[DFT (PBEsol)] AlB2-type TiB2 (P6/mmm), +2% biaxial strain in the (0001) plane, other dimensions held: lowest ω_opt(Γ) (< 0 if imaginary) = 500.7 cm^-1, phonon-limited basal-plane resistivity at 300 K = 7.223 μΩ·cm, c-axis electron-phonon resistivity at 300 K = 8.428 μΩ·cm, e-ph coupling constant = 0.102, mean free path of electrons at 300 K = 39.34 nm; vs experiment: unstrained TiB2 (P6/mmm): resistivity = 7 μΩ cm, resistivity = 6.5 μΩ cm (single crystal, along c, 293 K)
[PET-MAD-S 1.6 (machine-learned potential)] Ni3Si (Pm-3m), +1.6% uniaxial strain along [111], other dimensions held: lowest ω_opt(Γ) (< 0 if imaginary) = 196.4 cm^-1